First-principles data

- Au2Ag3La4 (space group P-3m1, No. 164): DFT (r2SCAN) cell volume per atom 26 Å3/atom
- LiBa4Pu3O12 (space group C2/m): r2SCAN+U occupation n_2p per O atom 4.8, occupied O 2p band center relative to the valence band maximum -2.80 eV
- Ga4Zn7Ca3 (space group C2/m, No. 12): DFT (r2SCAN) cell volume per atom 18 Å3/atom
- CaTlNaCl4 (space group Imma, No. 74): r2SCAN+rVV10 Ca–Cl nearest-neighbor distance 2.70 angstrom, Na–Cl nearest-neighbor distance 2.75 angstrom, Tl–Cl nearest-neighbor distance 3.02 angstrom
- Zr3Co2NiAl3 (space group P-62m): DFT (r2SCAN) maximum spin moment within an atomic sphere 1.04 μB, avg. spin splitting (VBM − 1 eV to VBM) 0.012 eV, mean spin splitting ⟨ΔE_s⟩ of the empty bands (lowest 1 eV) 0.009 eV, maximum spin polarisation of the current 0.0 %, stabilization energy of the best altermagnetic state over the best competing magnetic state 14 meV per magnetic atom
- Ca2Au2Sn (space group C2/c): DFT (r2SCAN) Im ε_inter at ħω = 3 eV 6.3, Im ε_inter at ħω = 5 eV 5.7
- HfTiRh2 (space group P4/mmm): DFT (r2SCAN) 450 nm reflectance 46 %, 550 nm reflectance 47 %, 633 nm reflectance 49 %, 650 nm reflectance 49 %
- NbTa3Mg4N8 (space group R-3m, No. 166): DFT (r2SCAN) worst-axis resistivity scaling figure of merit ρ_0 × λ 43.5 ×10⁻¹⁶ Ω m²